an isolated pair of neutral Cr and Ru atoms, lowest electronic state found, head-on collision, by centre-of-mass energy
functional: scalar-relativistic MP2
remark: not checked against measurements; less sure, as one determinant describes the pair poorly; far from CCSD(T), as second order isn't enough
distance of closest approach (at 1 eV): 1.451 Å
distance of closest approach (at 3 eV): 1.418 Å
distance of closest approach (at 10 eV): 1.326 Å

two-atom system of uncharged Na and Rb in free space, collision: head-on, energy: CM frame, electronic state: lowest found
functional: scalar-relativistic MP2
remark: not checked against measurements
distance of closest approach (at 1000 eV): 0.4728 Å
distance of closest approach (at 3000 eV): 0.3087 Å

two-atom system of uncharged Na and Pt in free space, collision: head-on, energy: CM frame, electronic state: lowest found
functional: scalar-relativistic ωB97M-V
remark: not checked against measurements
distance of closest approach (at 300 eV): 0.764 Å
distance of closest approach (at 1000 eV): 0.539 Å
distance of closest approach (at 3000 eV): 0.371 Å

two-atom system of uncharged V and Co in free space, collision: head-on, energy: CM frame, electronic state: lowest found
functional: scalar-relativistic r2SCAN
remark: not checked against measurements
distance of closest approach (at 300 eV): 0.693 Å
distance of closest approach (at 1000 eV): 0.510 Å
distance of closest approach (at 3000 eV): 0.3496 Å

two-atom system of uncharged P and Ti in free space, collision: head-on, energy: CM frame, electronic state: lowest found
functional: scalar-relativistic LDA
remark: not checked against measurements
distance of closest approach (at 1000 eV): 0.4458 Å
distance of closest approach (at 3000 eV): 0.2913 Å

free pair of neutral strontium atoms, collision: head-on, energy: CM frame, electronic state: lowest found
functional: scalar-relativistic LDA
remark: not checked against measurements
distance of closest approach (at 1 eV): 3.053 Å
distance of closest approach (at 3 eV): 2.363 Å
distance of closest approach (at 10 eV): 1.886 Å
distance of closest approach (at 30 eV): 1.541 Å
distance of closest approach (at 100 eV): 1.192 Å
distance of closest approach (at 300 eV): 0.901 Å

two-atom system of uncharged Li and Hg in free space, collision: head-on, energy: CM frame, electronic state: lowest found
functional: scalar-relativistic CCSD(T)
remark: not checked against measurements
distance of closest approach (at 1000 eV): 0.3619 Å

two-atom system of uncharged P and Cl in free space, collision: head-on, energy: CM frame, electronic state: lowest found
functional: scalar-relativistic LDA
remark: not checked against measurements
distance of closest approach (at 1 eV): 1.517 Å
distance of closest approach (at 3 eV): 1.465 Å
distance of closest approach (at 10 eV): 1.344 Å
distance of closest approach (at 30 eV): 1.171 Å
distance of closest approach (at 100 eV): 0.919 Å
distance of closest approach (at 300 eV): 0.648 Å

an isolated pair of neutral Nb and W atoms, lowest electronic state found, head-on collision, by centre-of-mass energy
functional: scalar-relativistic PBE0
remark: not checked against measurements; lacks spin-orbit coupling, which matters here
distance of closest approach (at 1 eV): 1.678 Å
distance of closest approach (at 3 eV): 1.624 Å
distance of closest approach (at 10 eV): 1.513 Å
distance of closest approach (at 30 eV): 1.360 Å
distance of closest approach (at 100 eV): 1.147 Å

an isolated pair of neutral Co and Ge atoms, lowest electronic state found, head-on collision, by centre-of-mass energy
functional: scalar-relativistic CCSD(T)
remark: not checked against measurements
distance of closest approach (at 3 eV): 1.597 Å
distance of closest approach (at 10 eV): 1.435 Å
distance of closest approach (at 30 eV): 1.230 Å

two-atom system of uncharged Tc and Rh in free space, collision: head-on, energy: CM frame, electronic state: lowest found
functional: scalar-relativistic LDA
remark: not checked against measurements
distance of closest approach (at 1000 eV): 0.685 Å
distance of closest approach (at 3000 eV): 0.4868 Å

two-atom system of uncharged Br and Nb in free space, collision: head-on, energy: CM frame, electronic state: lowest found
functional: scalar-relativistic ωB97M-V
remark: not checked against measurements
distance of closest approach (at 1000 eV): 0.630 Å
distance of closest approach (at 3000 eV): 0.4529 Å

two-atom system of uncharged Ga and I in free space, collision: head-on, energy: CM frame, electronic state: lowest found
functional: scalar-relativistic r2SCAN
remark: not checked against measurements
distance of closest approach (at 1 eV): 1.890 Å
distance of closest approach (at 3 eV): 1.813 Å
distance of closest approach (at 10 eV): 1.643 Å
distance of closest approach (at 30 eV): 1.414 Å
distance of closest approach (at 100 eV): 1.131 Å
distance of closest approach (at 300 eV): 0.894 Å

two-atom system of uncharged Cd and Os in free space, collision: head-on, energy: CM frame, electronic state: lowest found
functional: scalar-relativistic PBE0
remark: not checked against measurements
distance of closest approach (at 300 eV): 0.980 Å
distance of closest approach (at 1000 eV): 0.741 Å
distance of closest approach (at 3000 eV): 0.545 Å

two-atom system of uncharged Cl and Br in free space, collision: head-on, energy: CM frame, electronic state: lowest found
functional: scalar-relativistic LDA
remark: not checked against measurements
distance of closest approach (at 1 eV): 1.661 Å
distance of closest approach (at 3 eV): 1.599 Å
distance of closest approach (at 10 eV): 1.461 Å
distance of closest approach (at 30 eV): 1.274 Å
distance of closest approach (at 100 eV): 1.020 Å
distance of closest approach (at 300 eV): 0.759 Å

two-atom system of uncharged In and Ir in free space, collision: head-on, energy: CM frame, electronic state: lowest found
functional: scalar-relativistic ωB97M-V
remark: not checked against measurements; lacks spin-orbit coupling, which matters here
distance of closest approach (at 1 eV): 1.990 Å
distance of closest approach (at 3 eV): 1.906 Å
distance of closest approach (at 10 eV): 1.738 Å
distance of closest approach (at 30 eV): 1.517 Å
distance of closest approach (at 100 eV): 1.245 Å

two-atom system of uncharged Ge and Pd in free space, collision: head-on, energy: CM frame, electronic state: lowest found
functional: scalar-relativistic LDA
remark: not checked against measurements
distance of closest approach (at 1 eV): 1.679 Å
distance of closest approach (at 3 eV): 1.626 Å
distance of closest approach (at 10 eV): 1.502 Å
distance of closest approach (at 30 eV): 1.327 Å
distance of closest approach (at 100 eV): 1.096 Å
distance of closest approach (at 300 eV): 0.865 Å

an isolated pair of neutral O and Sb atoms, lowest electronic state found, head-on collision, by centre-of-mass energy
functional: scalar-relativistic Hartree-Fock
remark: not checked against measurements
distance of closest approach (at 1000 eV): 0.4712 Å
distance of closest approach (at 3000 eV): 0.3038 Å

two-atom system of uncharged Tc and Ag in free space, collision: head-on, energy: CM frame, electronic state: lowest found
functional: scalar-relativistic ωB97M-V
remark: not checked against measurements
distance of closest approach (at 1 eV): 2.074 Å
distance of closest approach (at 3 eV): 1.939 Å
distance of closest approach (at 10 eV): 1.705 Å
distance of closest approach (at 30 eV): 1.443 Å
distance of closest approach (at 100 eV): 1.159 Å
distance of closest approach (at 300 eV): 0.922 Å

two-atom system of uncharged B and N in free space, collision: head-on, energy: CM frame, electronic state: lowest found
functional: scalar-relativistic PBE0
remark: not checked against measurements
distance of closest approach (at 1000 eV): 0.1888 Å
distance of closest approach (at 3000 eV): 0.0970 Å

two-atom system of uncharged Cl and Ar in free space, collision: head-on, energy: CM frame, electronic state: lowest found
functional: scalar-relativistic r2SCAN
remark: not checked against measurements
distance of closest approach (at 1000 eV): 0.4473 Å
distance of closest approach (at 3000 eV): 0.2864 Å

free pair of neutral germanium atoms, collision: head-on, energy: CM frame, electronic state: lowest found
functional: scalar-relativistic ωB97M-V
remark: not checked against measurements
distance of closest approach (at 1 eV): 1.758 Å
distance of closest approach (at 3 eV): 1.661 Å
distance of closest approach (at 10 eV): 1.479 Å
distance of closest approach (at 30 eV): 1.260 Å
distance of closest approach (at 100 eV): 1.006 Å
distance of closest approach (at 300 eV): 0.799 Å

two-atom system of uncharged Ni and La in free space, collision: head-on, energy: CM frame, electronic state: lowest found
functional: scalar-relativistic r2SCAN
remark: not checked against measurements; r2SCAN's free La atom has a configuration that isn't the lowest in CCSD(T)
distance of closest approach (at 1 eV): 1.658 Å
distance of closest approach (at 3 eV): 1.596 Å
distance of closest approach (at 10 eV): 1.467 Å
distance of closest approach (at 30 eV): 1.291 Å
distance of closest approach (at 100 eV): 1.063 Å

two-atom system of uncharged H and Fe in free space, collision: head-on, energy: CM frame, electronic state: lowest found
functional: scalar-relativistic ωB97M-V
remark: not checked against measurements
distance of closest approach (at 1 eV): 1.060 Å
distance of closest approach (at 3 eV): 0.973 Å
distance of closest approach (at 10 eV): 0.807 Å
distance of closest approach (at 30 eV): 0.618 Å
distance of closest approach (at 100 eV): 0.4268 Å
distance of closest approach (at 300 eV): 0.2822 Å